HfAu [P4/nmm] (cell and coordinates from the r²SCAN meta-GGA) was studied in LAK + Boltzmann transport with a constant relaxation time (remark: the same calculation in r2SCAN missed its lab check on Hall coefficients for a constant mean free path; a component's sign depends on the scattering that is assumed), where its normal Hall coefficient at 295 K (low field along a, negative for n-type conduction) equals -0.387 ×10⁻¹⁰ m³/C, its R_H (ordinary, B → 0, B ∥ c, T = 295 K, negative if electron-like) equals 2.15 ×10⁻¹⁰ m³/C and its orientationally averaged weak-field ordinary Hall coefficient at 295 K equals 0.458 ×10⁻¹⁰ m³/C.
Within r2SCAN + Boltzmann transport with a constant relaxation time, NaZn4Sb3 [P63/mmc] (r2SCAN structure) (remark: this method missed its lab check on Hall coefficients for a constant mean free path; its Fermi surface is small, so slight doping could change this greatly; it has a gap, or nearly one, in some functional, so may be no metal; the mean Hall coefficient's sign depends on the scattering that is assumed; may not be converged; so anisotropic that a polycrystal's value can lie far from the mean) is found to have a normal Hall coefficient at 295 K (low field along a, negative for n-type conduction) of 102 ×10⁻¹⁰ m³/C, a R_H (ordinary, B → 0, B ∥ c, T = 295 K, negative if electron-like) of -560 ×10⁻¹⁰ m³/C and an orientationally averaged weak-field ordinary Hall coefficient at 295 K of -119 ×10⁻¹⁰ m³/C.
Within LAK + Boltzmann transport with a constant relaxation time, C15 LaPt2 [Fd-3m] (r2SCAN structure) (remark: the same calculation in r2SCAN missed its lab check on Hall coefficients for a constant mean free path) is found to have a low-field ordinary Hall constant at 295 K (positive if hole-like) of 13.9 ×10⁻¹⁰ m³/C.
LiPtAl₂ [Fm3̄m] was studied in PBEsol + Boltzmann transport with electron-phonon scattering (remark: the same calculation in r2SCAN missed its lab check on Hall coefficients for a constant mean free path), where its low-field ordinary Hall constant at 295 K (positive if hole-like) equals 1.82 ×10⁻¹⁰ m³/C and its 295 K carrier Hall mobility (phonon scattering only) equals 29 cm²/(V s).
Within PBEsol + Boltzmann transport with a constant relaxation time, cubic BaNbO₃ (cell and coordinates from the r²SCAN meta-GGA) (remark: the same calculation in r2SCAN missed its lab check on Hall coefficients for a constant mean free path) is found to have a low-field ordinary Hall constant at 295 K (positive if hole-like) of -3.18 ×10⁻¹⁰ m³/C.
Nb₇As₄ [C2/m] (r²SCAN geometry, b < c < a setting) was studied in PBEsol + Boltzmann transport with a constant relaxation time (remark: the same calculation in r2SCAN missed its lab check on Hall coefficients for a constant mean free path; a component's sign depends on the scattering that is assumed), where its orientationally averaged weak-field ordinary Hall coefficient at 295 K equals -2.77 ×10⁻¹⁰ m³/C.
Within PBEsol + Boltzmann transport with a constant relaxation time, Ba₃Ir₄Ge₁₆ [I4/mmm] (cell and coordinates from the r²SCAN meta-GGA) (remark: the same calculation in r2SCAN missed its lab check on Hall coefficients for a constant mean free path; a component's sign depends on the scattering that is assumed) is found to have a normal Hall coefficient at 295 K (low field along a, negative for n-type conduction) of 4.81 ×10⁻¹⁰ m³/C, a R_H (ordinary, B → 0, B ∥ c, T = 295 K, negative if electron-like) of 4.57 ×10⁻¹⁰ m³/C and an orientationally averaged weak-field ordinary Hall coefficient at 295 K of 4.73 ×10⁻¹⁰ m³/C.
LiRhIn₂ [Fm3̄m] (cell and coordinates from the r²SCAN meta-GGA) was studied in r2SCAN with spin–orbit coupling + Boltzmann transport with a constant relaxation time (remark: the same calculation in r2SCAN missed its lab check on Hall coefficients for a constant mean free path), where its low-field ordinary Hall constant at 295 K (positive if hole-like) equals 1.17 ×10⁻¹⁰ m³/C.